Simulation summary

Within transition-state theory on r2SCAN+rVV10, Mo(C6H6)2 adsorbed on a full inhibitor layer of aniline (bound by aniline → C6H6N* + ½ H2; 2.7 per nm²), less one molecule per cell, on clean (110) surface of tungsten (1.48 nm² periodic slab model) (remark: not checked against measurements; a structure isn't fully relaxed; with estimated vibrations) is found to have an Arrhenius activation energy of molecular desorption at 250 °C of 1.31 eV, a log10 of the desorption prefactor of the molecularly adsorbed species in s⁻¹ at 250 °C of 17.6, a log10[k_des,mol (s⁻¹)] at 150 °C of 1.9, a log10[k_des,mol (s⁻¹)] at 250 °C of 5.0 and a log10[k_des,mol (s⁻¹)] at 350 °C of 7.0.
H2O adsorbed on a full inhibitor layer of iodoethane (bound by EtI → C2H5* + I*; 1.7 per nm²) on a-HfO2 with an OH site density of 6.7 sites/nm² (1.19 nm² periodic slab model) was studied in transition-state theory on optB88-vdW//r2SCAN+rVV10 (remark: r2SCAN+rVV10 missed its lab check on layers' densities and losses; one patch of a glass that a learned potential made), where its Arrhenius activation energy of molecular desorption at 250 °C equals 0.62 eV, its log10[k_des,mol (s⁻¹)] at 150 °C equals 8.8, its log10[k_des,mol (s⁻¹)] at 250 °C equals 10.2, its log10[k_des,mol (s⁻¹)] at 350 °C equals 11.2 and its log10[k_des,mol (s⁻¹)] at 450 °C equals 11.8.
Tetrakis(dimethylamido)hafnium adsorbed on a full inhibitor layer of pentanenitrile (bound by BuCN → C5H8N* + ½ H2; 2.5 per nm²), less one molecule per cell, on bare Ru(0001) (1.57 nm² cell) was studied in transition-state theory on r2SCAN+rVV10 (remark: not checked against measurements; with estimated vibrations), where its Arrhenius activation energy of molecular desorption at 250 °C equals 2.15 eV, its log10 of the desorption prefactor of the molecularly adsorbed species in s⁻¹ at 250 °C equals 23.6, its log10[k_des,mol (s⁻¹)] at 150 °C equals -2.0, its log10[k_des,mol (s⁻¹)] at 250 °C equals 2.9 and its log10[k_des,mol (s⁻¹)] at 350 °C equals 6.2.
Within transition-state theory on HSE06-D3(BJ)//r2SCAN+rVV10, dicarbonyl(methylcyclopentadienyl)(nitrosyl)molybdenum adsorbed on a full inhibitor layer of (dimethylamino)trimethylsilane (bound by SiMe3(NMe2) + H* → SiC3H9* + C2H7N; 2.8 per nm²), less one molecule per cell, on amorphous SiO2 with 4.1 OH per nm² (1.45 nm² cell) (remark: not checked against measurements; one patch of a glass that a learned potential made; the slab has a lower form; with estimated vibrations) is found to have an Arrhenius activation energy of molecular desorption at 250 °C of 0.69 eV, a log10[k_des,mol (s⁻¹)] at 150 °C of 9.7, a log10[k_des,mol (s⁻¹)] at 250 °C of 11.3 and a log10[k_des,mol (s⁻¹)] at 350 °C of 12.3.
Within transition-state theory on r2SCAN+rVV10, HfCl4 adsorbed on a full inhibitor layer of ethanol (bound by EtOH + OH* → C2H5O* + H2O; 3.4 per nm²), less one molecule per cell, on amorphous MoO3 with 4.1 OH/nm² (model of the native oxide on Mo) (1.46 nm² periodic slab model) (remark: not checked against measurements; one patch of a glass that a learned potential made; with estimated vibrations) is found to have an Arrhenius activation energy of molecular desorption at 250 °C of 1.64 eV, a log10 of the desorption prefactor of the molecularly adsorbed species in s⁻¹ at 250 °C of 17.8, a log10[k_des,mol (s⁻¹)] at 150 °C of -1.8, a log10[k_des,mol (s⁻¹)] at 250 °C of 2.0 and a log10[k_des,mol (s⁻¹)] at 350 °C of 4.5.
Bis(1-dimethylamino-2-propoxo)copper adsorbed on bare Cu(111) (1.48 nm² cell) was studied in transition-state theory on rev-vdW-DF2//r2SCAN+rVV10 (remark: this method missed its lab check on desorption; a lower, reacted state exists), where its Arrhenius activation energy of molecular desorption at 250 °C equals 2.17 eV, its log10[k_des,mol (s⁻¹)] at 150 °C equals -7.4, its log10[k_des,mol (s⁻¹)] at 250 °C equals -2.4, its log10[k_des,mol (s⁻¹)] at 350 °C equals 0.9 and its log10[k_des,mol (s⁻¹)] at 450 °C equals 3.3.
Within transition-state theory on ωB97M-V//r2SCAN+rVV10, H2O adsorbed on a full inhibitor layer of butyltrihydroxysilane (bound by Si(nBu)(OH)3 + NH2* → SiC4H11O3* + NH3; 3.4 per nm²) on non-crystalline Si3N4 with 4.3 surface NH2 and 4.3 surface NH per square nanometer (1.16 nm² periodic slab model) (remark: r2SCAN+rVV10 missed its lab check on layers' densities and losses; one patch of a glass that a learned potential made; the slab has a lower form) is found to have an Arrhenius activation energy of molecular desorption at 250 °C of 0.37 eV, a log10[k_des,mol (s⁻¹)] at 150 °C of 12.1 and a log10[k_des,mol (s⁻¹)] at 250 °C of 12.9.
Within transition-state theory on r2SCAN+rVV10, MoCl5 adsorbed on a full inhibitor layer of ethanethiol (bound by EtSH → C2H5S* + ½ H2; 5.0 per nm²), less one molecule per cell, on bare (100) face of TiN (1.78 nm² periodic slab model) (remark: not checked against measurements; with estimated vibrations) is found to have an Arrhenius activation energy of molecular desorption at 400 °C of 3.63 eV, a log10 of the desorption prefactor of the molecularly adsorbed species in s⁻¹ at 400 °C of 19.3, a log10[k_des,mol (s⁻¹)] at 250 °C of -15.7, a log10[k_des,mol (s⁻¹)] at 400 °C of -7.9 and a log10[k_des,mol (s⁻¹)] at 550 °C of -2.9.
Within transition-state theory on rev-vdW-DF2//r2SCAN+rVV10, MoCl5 adsorbed on a full inhibitor layer of hexanethiol (bound by HexSH → C6H13S* + ½ H2; 5.9 per nm²), less one molecule per cell, on clean (110) surface of molybdenum (1.54 nm² periodic slab model) (remark: not checked against measurements; it binds more strongly between the inhibitors; the adsorbed precursor is ionized, so this holds only at about one per cell; the reference layer relaxed to a lower form; with estimated vibrations) is found to have an Arrhenius activation energy of molecular desorption at 400 °C of 1.29 eV, a log10[k_des,mol (s⁻¹)] at 250 °C of 4.4, a log10[k_des,mol (s⁻¹)] at 400 °C of 7.2 and a log10[k_des,mol (s⁻¹)] at 550 °C of 8.9.
Within transition-state theory on r2SCAN+rVV10, MoCl5 adsorbed on a full inhibitor layer of pyridine (bound by pyridine → C5H4N* + ½ H2; 5.2 per nm²), less one molecule per cell, on clean c-TaN(100), distorted (1.54 nm² periodic slab model) (remark: not checked against measurements; each molecule is taken to wait as the bound ion; the adsorbed precursor is ionized, so this holds only at about one per cell; the ideal slab's distortion is peculiar to this cell; with estimated vibrations) is found to have an Arrhenius activation energy of molecular desorption at 400 °C of 2.34 eV, a log10 of the desorption prefactor of the molecularly adsorbed species in s⁻¹ at 400 °C of 16.8, a log10[k_des,mol (s⁻¹)] at 250 °C of -5.8, a log10[k_des,mol (s⁻¹)] at 400 °C of -0.7 and a log10[k_des,mol (s⁻¹)] at 550 °C of 2.5.
Tetrakis(dimethylamido)hafnium adsorbed on a full inhibitor layer of butylphosphonic acid (bound by BuPO3H2 → PC4H10O3* + H*; 2.8 per nm²) on wz-CoO(0001) with 5.7 bridging OH nm⁻², as a model of the native oxide on cobalt (1.40 nm² periodic slab model) was studied in transition-state theory on optB88-vdW//r2SCAN+rVV10 (remark: not checked against measurements; this method nearly closes the oxide's gap; with estimated vibrations), where its Arrhenius activation energy of molecular desorption at 250 °C equals 1.23 eV, its log10[k_des,mol (s⁻¹)] at 150 °C equals 4.4, its log10[k_des,mol (s⁻¹)] at 250 °C equals 7.3 and its log10[k_des,mol (s⁻¹)] at 350 °C equals 9.1.
Pentakis(dimethylamido)tantalum adsorbed on OH-terminated disordered RuO2 layer on Ru(0001) at 3.8 OH/nm², modelling native ruthenium oxide (1.57 nm² periodic slab model) was studied in transition-state theory on r2SCAN+rVV10 (remark: not checked against measurements; one patch of a glass that a learned potential made), where its Arrhenius activation energy of molecular desorption at 250 °C equals 2.37 eV, its log10 of the desorption prefactor of the molecularly adsorbed species in s⁻¹ at 250 °C equals 21.3, its log10[k_des,mol (s⁻¹)] at 150 °C equals -6.9, its log10[k_des,mol (s⁻¹)] at 250 °C equals -1.5, its log10[k_des,mol (s⁻¹)] at 350 °C equals 2.2 and its log10[k_des,mol (s⁻¹)] at 450 °C equals 4.8.
Within transition-state theory on optB88-vdW//r2SCAN+rVV10, H2 adsorbed on AlN(0001), with NH2 on three in four of the top Al atoms and NH3 on the rest, carrying the product of Mo(cht)(CO)3 → Mo(cht)(CO)2* + CO (1.00 nm² cell) (remark: not checked against measurements; the polar slab has an unscreened field) is found to have an Arrhenius activation energy of molecular desorption at 250 °C of 0.03 eV, a log10[k_des,mol (s⁻¹)] at 150 °C of 11.9, a log10[k_des,mol (s⁻¹)] at 250 °C of 12.0, a log10[k_des,mol (s⁻¹)] at 350 °C of 12.1 and a log10[k_des,mol (s⁻¹)] at 450 °C of 12.1.
Within transition-state theory on HSE06-D3(BJ)//r2SCAN+rVV10, bis(acetylacetonato)dioxomolybdenum adsorbed on hydroxylated monoclinic ZrO2(-111), with 4.5 bridging OH per nm² (1.33 nm² cell) (remark: not checked against measurements; includes a rearrangement of the surface) is found to have an Arrhenius activation energy of molecular desorption at 250 °C of 2.06 eV, a log10[k_des,mol (s⁻¹)] at 150 °C of -3.5, a log10[k_des,mol (s⁻¹)] at 250 °C of 1.2, a log10[k_des,mol (s⁻¹)] at 350 °C of 4.4 and a log10[k_des,mol (s⁻¹)] at 450 °C of 6.7.
Within transition-state theory on rev-vdW-DF2//r2SCAN+rVV10, bis(acetylacetonato)dioxomolybdenum adsorbed on a full inhibitor layer of (dimethylamino)trimethylsilane (bound by SiMe3(NMe2) + H* → SiC3H9* + C2H7N; 2.7 per nm²) on a-Al2O3 with an OH site density of 7.2 sites/nm² (1.11 nm² periodic slab model) (remark: not checked against measurements; one patch of a glass that a learned potential made; the slab has a lower form; with estimated vibrations) is found to have an Arrhenius activation energy of molecular desorption at 250 °C of 0.64 eV, a log10[k_des,mol (s⁻¹)] at 150 °C of 10.9 and a log10[k_des,mol (s⁻¹)] at 250 °C of 12.4.
Tetrakis(tert-butoxo)hafnium adsorbed on 4H-SiC(0001), with one OH on each top Si atom (1.80 nm² cell) was studied in transition-state theory on ωB97M-V//r2SCAN+rVV10 (remark: not checked against measurements; on the hexagonally stacked one of this polytype's two terraces), where its Arrhenius activation energy of molecular desorption at 250 °C equals 0.86 eV, its log10[k_des,mol (s⁻¹)] at 150 °C equals 9.1, its log10[k_des,mol (s⁻¹)] at 250 °C equals 11.1 and its log10[k_des,mol (s⁻¹)] at 350 °C equals 12.4.
Within transition-state theory on rev-vdW-DF2//r2SCAN+rVV10, HfCl4 adsorbed on bare β-Mo2N(001) (1.44 nm² periodic slab model) (remark: not checked against measurements; its electronic state is in doubt; r2SCAN+rVV10's magnetism here may be an artefact; the slab has a lower form) is found to have an Arrhenius activation energy of molecular desorption at 250 °C of 3.43 eV, a log10[k_des,mol (s⁻¹)] at 150 °C of -22.4, a log10[k_des,mol (s⁻¹)] at 250 °C of -14.5, a log10[k_des,mol (s⁻¹)] at 350 °C of -9.3 and a log10[k_des,mol (s⁻¹)] at 450 °C of -5.5.